First-principles data

In the lab, Te (hexagonal, P3121) shows a work function of 4.95 eV. According to r²SCAN+D4, the (0001) face of t-tellurium (9.9 Å film) has a vacuum work function of 4.70 eV. According to r2SCAN, a (100) film of manganese aluminum germanide (about 8 Å thick) has a vacuum work function of 4.67 eV.